Calculated properties

With HISS, we obtain for a Si dangling bond (backed by three O) with added OH near the interface of SiO2 on Si0.75Ge0.25(001) strained to Si (3.6 Å into the amorphous SiO2 from interface 2) (remark: one site in one model; the site was built around H, so may be tight; a lower structure may be missing; not checked against measurements) a ΔE_rxn for passivation against O₂ and H₂ molecules at a mid-gap E_F of Si₀.₇₅Ge₀.₂₅ (negative exothermic) of -5.75 eV and a passivation reaction energy (negative if exothermic) from H₂O, releasing 1/2 H₂, Fermi level at mid-gap of Si₀.₇₅Ge₀.₂₅ of -2.99 eV.